Simulation summary

LaPt2Si2 in I4/mmm by DFT (PBE) (remark: doubtful: it includes the strain energy of another functional's geometry) => ΔE_f -1.0 eV atom⁻¹
GaAlNSb in R3m by vdW-DF-cx (remark: doubtful: it includes the strain energy of another functional's geometry) => ΔE_f -0.2 eV atom⁻¹
LiYAgP2 in Pmmm by optB88-vdW (remark: doubtful: it includes the strain energy of another functional's geometry) => ΔE_f -0.7 eV atom⁻¹
Ga2AlP2As in P3m1 by DFT (PBEsol) => ΔE_f -0.4 eV atom⁻¹